Computed values

* MgFeRhPt [F-43m], Ag substituting for Rh, 1 in 8: PBEsol+DMFT largest persistent d-electron local moment in the paramagnet 2.933 Bohr magnetons, maximum short-time (τ = 0) d-shell moment 3.053 Bohr magnetons
* CuCr5Se8 [I-4m2]: PBEsol+DMFT largest persistent d-electron local moment in the paramagnet 3.927 Bohr magnetons, maximum short-time (τ = 0) d-shell moment 4.080 Bohr magnetons
* Zr4Co7Ge6 [Im-3m, cubic], Pb(Ge) defect, 1 in 12: PBEsol+DMFT largest persistent d-electron local moment in the paramagnet 0.192 Bohr magnetons, maximum short-time (τ = 0) d-shell moment 1.443 Bohr magnetons
* Ca3Mn6S2I16 [C2/m, monoclinic], close pair: PBEsol+DMFT largest persistent d-electron local moment in the paramagnet 4.863 Bohr magnetons, maximum short-time (τ = 0) d-shell moment 4.877 Bohr magnetons